{"formula": "Ca-Mg-Sc-Ag compound Ca3MgSc2Ag6", "sg": "I4mm, No. 107", "xc": "r2SCAN meta-GGA", "density [g/cm³]": 5.521, "mean distance to the nearest neighbour [Å]": 2.982, "lattice constant a [Å]": 4.985, "lattice constant c [Å]": 21.34, "mean distance from Ca to its 14 nearest neighbours [Å]": 3.333, "mean distance from Mg to its 14 nearest neighbours [Å]": 3.251}